DFT results

1. Ca2AuO2Cl in R-3m, +2% (0001) biaxial strain: MACE-MPA-0+D3(BJ) (machine-learned potential) energy relative to the unstrained cell 5.954 meV/atom, mean in-plane stress, positive in tension 2.492 GPa
2. orthorhombic CaZrO3 in Pnma: evGW0@r2SCAN computed smallest direct gap 6.119 eV
3. AgCd2AlSe4 in P1, P1-type order, 54% pairs of dissimilar atoms: HSE06 density 5.186 g/cm³, mean distance to the nearest neighbour 2.489 Å, lattice constant a 8.141 Å, lattice constant b 8.166 Å, lattice constant c 8.497 Å
4. ScNi2TaO6 in R3: PBEsol+U net moment 0.00 μB per atom
5. Li2HgGeS2Se2 in Fmm2, -2% (001) biaxial strain: PBEsol mean electron mass 0.17 electron masses
6. Cu7Ni in Fm-3m: PET-OMat-S (machine-learned potential) bulk modulus 152 GPa
7. MgCo2 in Fd-3m, ↑↑↓↓ spin order: PBEsol (remark: doubtful) density of states within about 0.2 eV of the Fermi level 1.722 states/eV per atom, energy relative to the parallel start 71.50 meV per Co atom
8. KIF6 in R-3m: PET-MAD-S 1.6 (machine-learned potential) volume 17.5 Å³ per atom